DFT results

(101)-oriented α-cristobalite SiO2 with a single-silanol surface concentration of 4.9 × 10¹⁴ cm⁻², surface O atom (bonded to Si, and to V of the adsorbate; 0.1 Å above the adsorbate-free surface's top heavy atom) beside the adsorbed product of the step O-H* + VOCl3 → O-VOCl2* + HCl, coverage 0.61 × 10¹⁴ cm⁻² / r2SCAN+rVV10 (remark: the product may have lower forms) / bond length O-Si: 1.65 Å / bond length O-V (to the adsorbate): 1.73 Å
zinc-blende Si0.5Ge0.5, native Si interstitial (Si(i)), an ordered alloy, charge 0, atom: Si with 4 Si at 2.35 to 2.49 Å and 1 Ge at 2.56 Å, part of the defect / PBEsol ΔSCF on r2SCAN geometries (remark: such values missed their lab check; one k-point can split like atoms by about 0.3 eV; the frozen core may make Si's shifts 10 to 20% too large) / core-level Si 2p binding-energy shift (relative to the perfect crystal): 0.11 eV
amorphous In-Ga-Zn oxide (In:Ga:Zn = 4:2:3), O atom (neighbours Ga at 1.86 Å (which has 4 O), Ga at 1.88 Å (5 O), Zn at 2.04 Å (5 O), Ga at 2.31 Å (5 O)), defect-free, quenched sample 6 / HSE06 ΔSCF on r2SCAN geometries (remark: not checked against measurements; a learned potential made the glass) / core-level O 1s binding-energy shift (relative to its element's mean in the defect-free film): 0.41 eV
the gas-phase reaction CH3CH(CH3)CHC(CH3)CH3 → CH3CHCHC(CH3)CH3 + CH3 / PBE0-D3(BJ) / reaction enthalpy at 298 K: 287.2 kJ/mol / reaction entropy at 298 K and 1 bar: 179 J/(mol K)